Calculated properties

Crystal, Space group, Method, Modulus of rigidity [GPa], Tensile modulus [GPa]
C40 HfSn2, -, r2SCAN+rVV10, 66, 163
PPtPu, "P63/mmc, No. 194", r2SCAN, 53, 140
Ru2W, "Cmcm, No. 63", r2SCAN+rVV10, 151, 394
Cd5TeSe4, P3m1, r2SCAN+rVV10, 14, 38
Pr3SbTe2, "Immm, No. 71", PBEsol, 28, 74
Sc4Mg3Co, P4/mmm, r2SCAN, 35, 86
Zr5GaSn3, P63/mcm, r2SCAN, 75, 186
Ca2Pt8Si, Amm2, r2SCAN, 60, 160
Ir3Sm3Zn, "Cmcm, No. 63", r2SCAN, 31, 85
Y6As5, C2/m, PBEsol, 47, 115
CsCl-type CaHg, Pm-3m, r2SCAN, 23, 58
HgMgP4Sn2, "I-4, No. 82", r2SCAN, 31, 79
Bi2O2S3Sr2, "C2/m, No. 12", r2SCAN, 25, 63
Bi3Sb2Te2, "C2/m, No. 12", r2SCAN+rVV10, 14, 36
O5SbV, "Cc, No. 9", r2SCAN, 25, 63
CdHgMg2S4, "I-42m, No. 121", r2SCAN+rVV10, 17, 47
CuInMg2S4, "I-42m, No. 121", r2SCAN+rVV10, 22, 61
La3ZnSn2, Cmcm, r2SCAN+rVV10, 33, 82
Ni5Ge3, C2/c, PBEsol, 67, 178
CoNi2Sc4, "R-3m, No. 166", r2SCAN, 43, 111
ZnBeO2, Pna21, r2SCAN, 88, 228
CdCu2GeSe3Te, "Cm, No. 8", r2SCAN, 24, 64
NiO6SeZn2, "R3, No. 146", r2SCAN+U, 47, 129
half-Heusler FeTeTi, -, r2SCAN, 83, 212